Computed values

Compound & Functional & Remark & Result \\
\hline
hafnium silicon zirconium oxide glass (Hf$_{0.67}$Si$_{0.27}$Zr$_{0.06}$O$_2$) & r2SCAN with HSE06's shift & a learned potential made the glass & calculated Tauc band gap 5.80 eV; real part of the refractive index at 633 nm 1.913 \\
In–Ge–Te–Se glass (13 at.% In, 22 at.% Ge, 42 at.% Te and 23 at.% Se) & r2SCAN with HSE06's shift & a learned potential made the glass; this method failed a lab check: Tauc gap, between like materials & calculated Tauc band gap 0.725 eV \\
YZrO$_x$ glass (Y:Zr = 50:50) & r2SCAN with HSE06's shift & a learned potential made the glass & calculated Tauc band gap 5.22 eV; real part of the refractive index at 633 nm 2.101 \\
tantalum silicon oxide glass (Si/(Ta+Si) = 0.24) & r2SCAN with HSE06's shift & a learned potential made the glass & calculated Tauc band gap 4.87 eV; real part of the refractive index at 633 nm 1.924 \\
Hf-Mg-Sr-O-N glass (cation ratio Hf:Mg:Sr = 65:27:8, N/(N+O) = 0.06) & r2SCAN with HSE06's shift & a learned potential made the glass & calculated Tauc band gap 4.55 eV; real part of the refractive index at 633 nm 2.019 \\
tin germanium oxide glass (Sn$_{0.71}$Ge$_{0.29}$O$_2$) & r2SCAN with HSE06's shift & a learned potential made the glass & calculated Tauc band gap 2.48 eV; real part of the refractive index at 633 nm 1.989 \\
amorphous Hf83Ti9Zr8 oxide & r2SCAN with HSE06's shift & a learned potential made the glass & calculated Tauc band gap 4.55 eV; real part of the refractive index at 633 nm 2.124 \\
Al-Ba-O-N glass (cation ratio Al:Ba = 70:30, N/(N+O) = 0.3) & r2SCAN with HSE06's shift & a learned potential made the glass & calculated Tauc band gap 3.96 eV; real part of the refractive index at 633 nm 1.850 \\